1. C2H14F4N2O2V in P-1, triclinic: r²SCAN+U+rVV10 shifted to the HSE06 gap n∞ 1.54, ε_inf 2.36, refractive index n (λ = 589 nm) 1.55, static electronic birefringence 0.120, optical anisotropy Δn (589 nm) 0.128, constringence 65
2. C26H27NO4 in P1, triclinic: r²SCAN+rVV10 shifted to the HSE06 gap n∞ 1.72, ε_inf 2.96, refractive index n (λ = 589 nm) 1.76, static electronic birefringence 0.113, optical anisotropy Δn (589 nm) 0.122, constringence 26
3. NaSbBr4 in C2/c, monoclinic: r²SCAN+rVV10 shifted to the HSE06 gap n∞ 2.13, ε_inf 4.52, refractive index n (λ = 589 nm) 2.25, static electronic birefringence 0.090, optical anisotropy Δn (589 nm) 0.128, constringence 11
4. Cs2InPu3O12 in R-3m: r²SCAN shifted to the HSE06 gap n∞ 2.19, ε_inf 4.82, refractive index n (λ = 589 nm) 2.64, static electronic birefringence 0.190, optical anisotropy Δn (589 nm) 0.919, direct absorption onset at α = 1 μm⁻¹ 2.13 eV